DFT results

Crystal, System, Theory, Remark, Fraction of reflected electrons with conserved in-plane wavevector, R_inter (fraction of electrons reflected into another band)
fcc Cu(100) dosed at random with O to 7.8 atoms/nm² and then annealed, "mean of 2 realizations, slab cross-section 102 Å²", r²SCAN, not checked against measurements, 0.23, 0.00